* bixbyite Y2O3, nitrogen-nitrogen pair (N_O–N_O), q = +3, S = 1/2, approximately C1 symmetry: r2SCAN on HSE06 geometries total spin population on the N atoms 0.85 electrons, total spin population on the O atoms 0.07 electrons, total spin population on the Y atoms 0.09 electrons